Calculated properties

monoclinic HfO2(001) on amorphous SiO2, Hf atom (bonded to 5 O at 2.05 to 2.23 Å and 1 Si at 2.75 Å; 2.0 Å from the defect's centre; 1.2 Å into the monoclinic HfO2 from the interface) at an O vacancy (charge -1; spin moment 1 μB; 0.5 Å into the monoclinic HfO2 from the interface) in a stack | r2SCAN ΔSCF on HSE06 geometries (remark: atoms' shifts narrowly missed their lab check; one small model of the interface; the mean of any spin-split line; the frozen core made Hf's shifts 21% too large in test molecules) | core-level Hf 4f binding-energy shift (relative to the mean line inside the monoclinic HfO2 without the defect) -1.46 eV